With rigid-ion Morse (force field), we obtain for the (001) face of monoclinic O6Si2Sn in C2/c, No. 15 (film 5.1 angstroms in thickness) a surface energy σ of 2.08 J m-2.